Calculated properties

a-InGaZnO (In:Ga:Zn = 3:2:1), Ga atom (neighbours O at 1.80, 1.89 and 1.90 Å; nearest metal Zn at 2.66 Å; 1.83 Å from the defect) with the most spin in its sphere at an O vacancy holding one H (charge 0; as H on metal; the missing O was bonded to 1 Ga and 3 Zn; nearest metals Zn at 1.7 Å, Ga at 1.8 Å, Zn at 2.0 Å, In at 3.2 Å and Ga at 3.5 Å)
functional: HSE06 on r²SCAN geometries
remark: a learned potential made the glass; this form is never the stable one in HSE06
s-like net spin within the atom's PAW radius: 0.091 electrons
p component of the local spin magnetization in the PAW sphere: 0.119 electrons
d contribution to the atomic spin moment inside the PAW sphere: 0.012 electrons

a-InGaZnO (In:Ga:Zn = 2:1:3), In atom (neighbours O at 2.02, 2.06, 2.08, 2.12 and 2.65 Å; nearest metal Zn at 2.88 Å; 4.08 Å from the defect) at an O vacancy (charge +1; the missing O was bonded to 3 In and 1 Zn; nearest metals Zn at 1.9 Å, In at 2.1 Å, In at 2.6 Å, In at 2.6 Å and In at 3.2 Å)
functional: HSE06 on r²SCAN geometries
remark: a learned potential made the glass; it may ionize in a larger cell; this form is never the stable one in HSE06
s-like net spin within the atom's PAW radius: 0.001 electrons
p component of the local spin magnetization in the PAW sphere: 0.001 electrons
d contribution to the atomic spin moment inside the PAW sphere: 0.000 electrons

InGaZnO4 in a low-density amorphous state at 4.75 g/cm³, Zn atom (neighbours O at 1.96, 2.01, 2.02 and 2.03 Å; nearest metal Zn at 2.80 Å; 5.07 Å from the defect) at an O vacancy holding one H (charge 0; as H on metal; the missing O was bonded to 1 In, 1 Ga and 1 Zn; nearest metals In at 1.8 Å, Zn at 2.0 Å, Ga at 2.3 Å, In at 3.7 Å and Zn at 4.1 Å)
functional: HSE06 on r²SCAN geometries
remark: a learned potential made the glass; this form is never the stable one in HSE06
s-like net spin within the atom's PAW radius: 0.002 electrons
p component of the local spin magnetization in the PAW sphere: 0.002 electrons
d contribution to the atomic spin moment inside the PAW sphere: 0.002 electrons

a-InGaZnO (In:Ga:Zn = 1:3:2), O atom (neighbours Ga at 1.84 Å (which has 4 O), Ga at 1.88 Å (3 O), Ga at 2.18 Å (5 O); 2.96 Å from the defect) at an O vacancy (charge +1; the missing O was bonded to 3 Ga; nearest metals Ga at 1.7 Å, Ga at 1.9 Å, Ga at 2.2 Å, Ga at 3.4 Å and Ga at 3.5 Å)
functional: HSE06 on r²SCAN geometries
remark: a learned potential made the glass; this form is never the stable one in HSE06
s-like net spin within the atom's PAW radius: 0.006 electrons
p component of the local spin magnetization in the PAW sphere: 0.089 electrons

a-InGaZnO (In:Ga:Zn = 1:4:1), Ga atom (neighbours O at 1.85, 1.87, 1.88 and 1.95 Å; nearest metal Ga at 2.93 Å; 5.34 Å from the defect) at an O vacancy (charge +1; the missing O was bonded to 3 Ga; nearest metals Ga at 1.8 Å, Ga at 2.4 Å, Ga at 2.8 Å, Ga at 2.9 Å and Ga at 3.1 Å)
functional: LAK on r²SCAN geometries
remark: a learned potential made the glass; this form is never the stable one in HSE06
s-like net spin within the atom's PAW radius: 0.003 electrons
p component of the local spin magnetization in the PAW sphere: 0.002 electrons
d contribution to the atomic spin moment inside the PAW sphere: 0.000 electrons

amorphous In-Ga oxide (In:Ga = 1:5), O atom (neighbours Ga at 1.87 Å (which has 3 O), Ga at 1.88 Å (5 O), Ga at 1.94 Å (5 O); 3.18 Å from the defect) at an O vacancy (charge +1; the missing O was bonded to 1 In and 3 Ga; nearest metals Ga at 1.9 Å, Ga at 2.2 Å, Ga at 2.3 Å, In at 2.5 Å and Ga at 3.4 Å)
functional: r2SCAN meta-GGA
remark: a learned potential made the glass; this form is never the stable one in HSE06
s-like net spin within the atom's PAW radius: 0.008 electrons
p component of the local spin magnetization in the PAW sphere: 0.039 electrons

a-InGaZnO (In:Ga:Zn = 4:2:3), In atom (neighbours O at 2.07, 2.09, 2.14, 2.24 and 2.28 Å; nearest metal In at 3.23 Å; 2.23 Å from the defect) at an O vacancy holding one H (charge 0; as H on metal; the missing O was bonded to 1 In, 1 Ga and 2 Zn; nearest metals In at 1.7 Å, In at 2.2 Å, In at 2.3 Å, Zn at 2.9 Å and Ga at 3.4 Å)
functional: HSE06 on r²SCAN geometries
remark: a learned potential made the glass; this form is never the stable one in HSE06
s-like net spin within the atom's PAW radius: 0.003 electrons
p component of the local spin magnetization in the PAW sphere: 0.005 electrons
d contribution to the atomic spin moment inside the PAW sphere: 0.006 electrons

a-InGaZnO (In:Ga:Zn = 5:1:3), In atom (neighbours O at 2.07, 2.10, 2.15, 2.16 and 2.17 Å; nearest metal Zn at 2.97 Å; 5.2 Å from the defect) at an O vacancy (charge +1; the missing O was bonded to 2 In and 2 Zn; nearest metals Zn at 2.0 Å, Zn at 2.0 Å, In at 2.5 Å, In at 2.7 Å and Zn at 2.8 Å)
functional: r2SCAN meta-GGA
remark: a learned potential made the glass; it may ionize in a larger cell; this form is never the stable one in HSE06
s-like net spin within the atom's PAW radius: 0.003 electrons
p component of the local spin magnetization in the PAW sphere: 0.002 electrons
d contribution to the atomic spin moment inside the PAW sphere: 0.000 electrons

a-InGaZnO (In:Ga:Zn = 3:1:2), O atom (neighbours Zn at 1.95 Å (which has 3 O), In at 2.17 Å (6 O), In at 2.20 Å (6 O), In at 2.23 Å (6 O); 2.58 Å from the defect) at interstitial H (charge 0; as H on metal; nearest metals Zn at 1.7 Å, Zn at 1.8 Å, Zn at 3.0 Å, In at 3.6 Å and In at 3.7 Å)
functional: HSE06 on r²SCAN geometries
remark: a learned potential made the glass; the structure isn't a minimum in HSE06; this form is never the stable one in HSE06
s-like net spin within the atom's PAW radius: 0.003 electrons
p component of the local spin magnetization in the PAW sphere: 0.108 electrons

amorphous In-Zn oxide (In:Zn = 1:2), O atom (neighbours Zn at 2.07 Å (which has 4 O), In at 2.09 Å (4 O), In at 2.13 Å (5 O), In at 2.64 Å (5 O); 2.39 Å from the defect) at an O vacancy (charge +1; the missing O was bonded to 2 In and 1 Zn; nearest metals Zn at 1.7 Å, In at 1.8 Å, In at 2.3 Å, In at 3.3 Å and Zn at 3.6 Å)
functional: HSE06 on r²SCAN geometries
remark: a learned potential made the glass; this form is never the stable one in HSE06
s-like net spin within the atom's PAW radius: 0.005 electrons
p component of the local spin magnetization in the PAW sphere: 0.046 electrons

a-InGaZnO (In:Ga:Zn = 2:1:2), In atom (neighbours O at 1.99, 2.02, 2.10 and 2.10 Å; nearest metal Zn at 3.17 Å; 3.18 Å from the defect) at interstitial H (charge 0; as H on metal; nearest metals Zn at 1.7 Å, Zn at 2.8 Å, Ga at 2.9 Å, In at 3.2 Å and In at 3.3 Å)
functional: HSE06 on r²SCAN geometries
remark: a learned potential made the glass; the structure isn't a minimum in HSE06; this form is never the stable one in HSE06
s-like net spin within the atom's PAW radius: -0.001 electrons
p component of the local spin magnetization in the PAW sphere: -0.001 electrons
d contribution to the atomic spin moment inside the PAW sphere: 0.000 electrons

a-InGaZnO (In:Ga:Zn = 1:1:2), In atom (neighbours O at 2.14, 2.16, 2.18, 2.21, 2.22 and 2.44 Å; nearest metal In at 3.20 Å; 5.08 Å from the defect) at an O vacancy (charge +1; the missing O was bonded to 2 In and 2 Zn; nearest metals Zn at 1.7 Å, In at 2.3 Å, In at 2.8 Å, Zn at 3.1 Å and Ga at 3.1 Å)
functional: HSE06 on r²SCAN geometries
remark: a learned potential made the glass; it may ionize in a larger cell; this form is never the stable one in HSE06
s-like net spin within the atom's PAW radius: 0.004 electrons
p component of the local spin magnetization in the PAW sphere: 0.001 electrons
d contribution to the atomic spin moment inside the PAW sphere: 0.000 electrons

a-InGaZnO (In:Ga:Zn = 1:1:4), O atom (neighbours Ga at 1.84 Å (which has 4 O), Zn at 1.91 Å (4 O), Zn at 1.98 Å (4 O); 2.44 Å from the defect) at interstitial H (charge 0; as H on metal; nearest metals Zn at 1.7 Å, Zn at 1.8 Å, Ga at 3.1 Å, Ga at 3.2 Å and Zn at 3.7 Å)
functional: HSE06 on r²SCAN geometries
remark: a learned potential made the glass; the structure isn't a minimum in HSE06; this form is never the stable one in HSE06
s-like net spin within the atom's PAW radius: 0.005 electrons
p component of the local spin magnetization in the PAW sphere: 0.095 electrons

amorphous Ga-Zn oxide (Ga:Zn = 5:1), Ga atom (neighbours O at 1.81, 1.84 and 1.86 Å; nearest metal Ga at 2.84 Å; 1.73 Å from the defect) with the most spin in its sphere at an O vacancy (charge +1; the missing O was bonded to 3 Ga; nearest metals Ga at 1.7 Å, Ga at 1.7 Å, Ga at 1.9 Å, Ga at 3.2 Å and Zn at 3.3 Å)
functional: HSE06 on r²SCAN geometries
remark: a learned potential made the glass; this form is never the stable one in HSE06
s-like net spin within the atom's PAW radius: 0.090 electrons
p component of the local spin magnetization in the PAW sphere: 0.100 electrons
d contribution to the atomic spin moment inside the PAW sphere: 0.011 electrons

amorphous In-Ga oxide (In:Ga = 1:1), H atom (neighbours In at 1.85 Å (which has 4 O), In at 1.94 Å (4 O); nearest O at 2.70 and 2.71 Å) at an O vacancy holding one H (charge 0; as H on metal; the missing O was bonded to 3 In; nearest metals In at 1.9 Å, In at 2.1 Å, Ga at 3.2 Å, In at 3.3 Å and In at 3.5 Å)
functional: LAK on r²SCAN geometries
remark: a learned potential made the glass; it may ionize in a larger cell; this form is never the stable one in HSE06
s-like net spin within the atom's PAW radius: 0.002 electrons

amorphous In-Ga oxide (In:Ga = 3:1), O atom (neighbours Ga at 1.84 Å (which has 3 O), Ga at 1.91 Å (4 O), In at 2.27 Å (6 O); 2.16 Å from the defect) at an O vacancy (charge +1; the missing O was bonded to 1 In and 2 Ga; nearest metals Ga at 1.7 Å, Ga at 2.2 Å, In at 2.2 Å, In at 3.2 Å and Ga at 3.2 Å)
functional: LAK on r²SCAN geometries
remark: a learned potential made the glass; this form is never the stable one in HSE06
s-like net spin within the atom's PAW radius: 0.006 electrons
p component of the local spin magnetization in the PAW sphere: 0.068 electrons